DFT results

At the optB88-vdW//rev-vdW-DF2 level, the surface reaction CH$_{3}$C(CH)CH$_{2}$_ads → CH$_{3}$C(CH)CH_ads + H_ads on RhAl(110), Al/Rh termination (remark: not checked against measurements) shows a reaction energy (each species adsorbed separately) of 0.12 eV.
According to RPBE on r²SCAN+rVV10 geometries, the Mo/o-Hf$_{0.5}$Zr$_{0.5}$O$_{2}$/Mo stack in short circuit ((001)-oriented Pca2_1 film, (110)-oriented metal) (8 cation planes thick, ordered alloy, bcc Mo strained to fit the film, abrupt single-domain model, polarization counted from cubic fluorite, with W in place of all the outermost cations and 1 O added for each outermost cation at its top interface, polarized toward the top interface) (remark: not checked against measurements) has an out-of-plane electric field in the film (negative if it opposes the polarization) of -1.5 MV/cm.
At the rev-vdW-DF2 level, CH$_{2}$C(O)CHNCHO adsorbed on the Cu (111) facet shows a net Bader charge on the adsorbate of -1.21 e, a work function change on adsorption (one adsorbate per 0.9 nm²) of -0.41 eV and a highest harmonic wavenumber of the adsorbate of 3064 cm-1.
At the DFT-r2SCAN level, a H$_\text{i}$-Zn$_\text{Ga}$ pair in GaP (charge 0, C3v symmetry, local vibrational mode: the highest of 4, mainly a stretch of P-H) shows a share of the mode's kinetic energy (on the defect's H) of 0.97, a share of the mode's kinetic energy (on a P 1.41 Å from the defect's H) of 0.03 and an angle of the motion from a ⟨111⟩ direction (for the defect's H) of 0 degrees.
At the r²SCAN-D4//ωB97X-D3(BJ) level, the gas-phase dissociative ionization e⁻ + SiF2(NHMe) → SiF(NHMe) + F⁺ + 2 e⁻ (remark: not checked against measurements) shows a thermochemical threshold energy at 0 K of 22.26 eV.
According to RPBE + transition-state theory with r²SCAN vibrations, cubic Al$_{3}$Li (space group Pm$\bar{3}$m) (stoichiometric crystal) (remark: the same calculation in r2SCAN missed its lab check on diffusion in compounds; a lower path may exist) has a Arrhenius activation energy at 300 °C of the net-transport (not tracer) diffusivity of whole formula units of 1.62 eV, a log10 of the net-transport (not tracer) diffusivity of whole formula units in cm²/s at 100 °C of -22.7, a log10 of the net-transport (not tracer) diffusivity of whole formula units in cm²/s at 300 °C of -14.8 and a log10 of the net-transport (not tracer) diffusivity of whole formula units in cm²/s at 400 °C of -12.7.
At the DFT-r2SCAN level, a Ga atom (neighbours O at 1.86, 1.89, 1.92, 1.97 and 2.05 Å; nearest metal Ga at 2.75 Å; 4.2 Å from the defect) at interstitial H (charge 0; as H on metal; nearest metals Zn at 1.6 Å, Ga at 3.5 Å, Ga at 4.1 Å, Ga at 4.2 Å and In at 4.4 Å) in amorphous InGaZnO4 of low density (4.75 g/cm³) (remark: a learned potential made the glass; this form is never the stable one in HSE06) shows a net s spin on the atom (in its PAW sphere) of -0.002 electrons, a net p spin on the atom (in its PAW sphere) of -0.001 electrons and a net d spin on the atom (in its PAW sphere) of 0.000 electrons.
At the PBEsol + Boltzmann transport with a constant mean free path level, LuPdAl (space group P-62m) (r2SCAN structure) (remark: the same calculation in r2SCAN missed its lab check; so anisotropic that a polycrystal's value can lie far from the mean) shows an apparent carrier density from the size of the mean Hall coefficient at 295 K of 6.70 ×10²² cm⁻³ and a Hall mobility at 295 K per nm of mean free path of 0.726 cm²/(V s).
According to TASK on r²SCAN+rVV10 geometries, a shorted capacitor of tetragonal (P4mm) BaTiO3 (001) between RuO2-ended SrRuO3(001) electrodes (17 cation planes thick, ending in BaO, cubic perovskite SrRuO3 strained to fit the film, abrupt single-domain model, with Pb in place of all the outermost cations at its top interface, at the top electrode) (remark: the same calculation in r2SCAN+rVV10 missed its lab check; sensitive to spin; a band edge is near the Fermi level in r2SCAN+rVV10, so carriers may spill into the film; includes any change in the interface's bonding) has a change in the electron barrier on polarization switching (pointing away from the electrode minus toward it) of 0.64 eV.
According to CCSD(T)//PBE0-D3(BJ), the gas-phase reaction TiCl3(NEtMe) → TiHCl3 + MeN=CHMe (remark: not checked against measurements; the saddle lies below the separated products) has an activation enthalpy at 298 K (one step) of 205.4 kJ/mol.
At the transition-state theory on optB88-vdW//r²SCAN+rVV10 level, (cyclopentadienyl)tris(dimethylamido)hafnium adsorbed on a full inhibitor layer of N,N-dimethylaniline (bound by PhNMe2 → C8H10N* + ½ H2; 1.9 per nm²) on clean Ru(0001) surface (1.57 nm² cell) (remark: not checked against measurements; with estimated vibrations) shows a Arrhenius activation energy of molecular desorption (250 °C) of 0.83 eV, a log10 of the rate constant of molecular desorption in s⁻¹ (150 °C) of 9.2, a log10 of the rate constant of molecular desorption in s⁻¹ (250 °C) of 11.1 and a log10 of the rate constant of molecular desorption in s⁻¹ (350 °C) of 12.4.
At the r²SCAN+rVV10 on rescaled rev-vdW-DF2 geometries level, O in place of one Si atom 2.6 Å below the Si-terminated MnP-type RhSi(011) surface (axes b < a < c, O relaxes off the site) (remark: the same calculation in rev-vdW-DF2 missed its lab check on pure metals) shows a substitution energy (O taken from gaseous H2O minus H2, Si returned to solid Si) of 4.25 eV and a segregation energy (from the like site 4.2 Å deep, negative if this site is favored) of 0.30 eV.
According to HSE06 on r²SCAN+rVV10 geometries, antipolar orthorhombic (Pbca) Hf$_{0.5}$Zr$_{0.5}$O$_{2}$ doped with 6.25 cat.% Ga, charge-compensated by oxygen vacancies on 1.56% of the O sites (clamped to the polar phase's (001) plane at -2% biaxial strain, in its own lowest orientation, one quasi-random Hf15Zr15Ga2O63 cell) (remark: not checked against measurements) has a theoretical band gap (counting any defect levels) of 5.2 eV.
At the HSE06 on r²SCAN+rVV10 geometries level, wurtzite GaN with a Sc cation site fraction of 25% and every dopant column along c fully occupied (stress-free, Ga36Sc12N48 cell, uniform polarization reversal through the layered hexagonal structure) (remark: not checked against measurements) shows a switching barrier of 285.9 meV per formula unit.
At the RPBE//rev-vdW-DF2 level, the reaction CH3CHCH2* → CH3CHCH* + H* on Al-terminated θ-CuAl2(001) (remark: not checked against measurements) shows a reaction energy (each species adsorbed separately) of 0.14 eV.
At the r²SCAN+rVV10 level, an F atom (bonded to C; one of 2 alike) of intact adsorbed CF2 on amorphous Al$_{2}$O$_{3}$ surface at a coverage of 7.2 OH per nm² (coverage 0.90 per nm²) (remark: one small patch, and a learned potential made the glass; the surface is metastable, as it has a lower form; at best metastable, as a reacted form is lower; a bond of the surface opens) shows a bond length F-C of 1.39 Å and a height above the adsorbate-free surface's top heavy atom of -0.1 Å.